First-principles data

Sc2O in I41/amd; PBEsol; resistivity from phonons at 300 K (in the basal plane): 60.73 μΩ cm; resistivity from phonons at 300 K (along c): 45.99 μΩ cm; electron-phonon coupling constant λ: 0.370; electrons' mean free path at 300 K: 3.250 nm
orthorhombic ruthenium diboride, ε_biax = +1% in the (100) plane; vdW-DF-cx; density of states within about 0.2 eV of the Fermi level: 0.208 states/eV per atom; energy relative to the unstrained cell: 3.523 meV/atom; mean in-plane stress, positive in tension: 6.569 GPa
chalcopyrite magnesium silicon arsenide, at 0.5 gigapascals; r2SCAN+D3(BJ)-ATM; volume: 22.9 Å³ per atom
ScGaAlN3 in I4mm; r2SCAN; volume: 9.8 Å³ per atom
La2Ni2ON3 in Fmmm; r2SCAN+rVV10 (remark: doubtful: the cell and its end members may not have kept one structure); energy of mixing from LaNiO2 and LaNiN2 in the P4/mmm structure: -28.93 meV/atom
NaF3 in R-3m; TASK (remark: doubtful); hole mass (harmonic mean over directions): 7.729 m_e
AuAl in P-6m2; EAM (force field) (remark: without LO-TO splitting); top optical phonon: 227 cm⁻¹
Mg4CuAg in P4/mmm; MACE-MPA-0 (machine-learned potential); volume: 18.9 Å³ per atom
MgZn3Se4 in Pm; r2SCAN; energy of formation: -0.99 eV per atom
Pb4Hg2Se2TeS3 in C2; SevenNet-0 (machine-learned potential) (remark: doubtful: it relaxed to a cell whose proportions differ from the given one's by over 8%); volume: 30.1 Å³ per atom
HfZrAg in I4mm; LDA; volume: 19.6 Å³ per atom
Rb4HgSb2 in R-3m; r2SCAN (remark: doubtful); hole mass (harmonic mean over directions): 1.993 m_e
KMg4SbBi2 in P4/mmm, uniaxially strained by +0.8% along [001]; PBEsol+D3(BJ); volume: 29.1 Å³ per atom
TaRhRu in P63/mmc; WC (remark: doubtful: it includes the strain energy of another functional's geometry); energy of formation: -0.34 eV per atom
In2Ga2STe3 in P3m1; BEEF-vdW; energy of formation: -0.40 eV per atom
LaOsH6 in R-3m; LDA; density of states within about 0.2 eV of the Fermi level: 0.404 states/eV per atom; largest spin moment on one atom: 0.000 μB